First-principles data

ordered KBr0.75Cl0.25 (Im-3m) / GGA-PBE / harmonic mean of the directional hole effective masses: 1.181 m₀ / enthalpy of mixing ΔH_mix from the Pm-3m end members KCl and KBr: 5.989 meV/atom / Voigt–Reuss–Hill shear modulus: 8.16 GPa / polycrystalline Young's modulus (Hill): 21.11 GPa / largest normal-mode wavenumber at the simulation cell's Brillouin-zone center: 117.2 cm-1 / Poisson's ratio (Voigt–Reuss–Hill average): 0.293
Ga2Al2GeO8 (C2/m) / LDA / harmonic mean of the directional hole effective masses: 2.689 m₀
GeBi2S2Te2 (R3m) / GGA-PBE / harmonic mean of the directional hole effective masses: 0.576 m₀
InGaSeTe (R3m), sheet, 3 layers / PBE+D3(BJ) / harmonic mean of the directional hole effective masses: 1.185 m₀
ScAlTaVO8 (I-4) / GGA-PBEsol / harmonic mean of the directional hole effective masses: 1.500 m₀
K2O6BrCl (R3m) / r²SCAN (remark: doubtful: two programs disagree under PBEsol) / harmonic mean of the directional hole effective masses: 2.040 m₀
ordered Sn0.5Si0.5O2 (C2) / mBJ / harmonic mean of the directional hole effective masses: 2.931 m₀
SnZnSe2 (R3m) / PBE+D3(BJ) / harmonic mean of the directional hole effective masses: 0.267 m₀ / Voigt–Reuss–Hill shear modulus: 14.62 GPa / polycrystalline Young's modulus (Hill): 37.40 GPa / elastic stiffness coefficient c11: 70.63 GPa / elastic stiffness coefficient c12: 23.82 GPa
Li3AlGa2O6 (C2/m) / GGA-PBEsol (remark: doubtful) / harmonic mean of the directional hole effective masses: 0.892 m₀
KNbS3 (R3m) / GGA-PBEsol (remark: doubtful: the gap is so narrow that the bands may be inverted) / harmonic mean of the directional hole effective masses: 0.636 m₀
As2Se2S (C2/m) / PBE+D3(BJ) / harmonic mean of the directional hole effective masses: 0.204 m₀ / largest normal-mode wavenumber at the simulation cell's Brillouin-zone center: 295.9 cm-1 / enthalpy of mixing ΔH_mix from the C2/m end members As2Se3 and As2S3: 12.72 meV/atom
ordered AlP0.6Sb0.4 (I-4m2) / GGA-PBE / harmonic mean of the directional hole effective masses: 0.265 m₀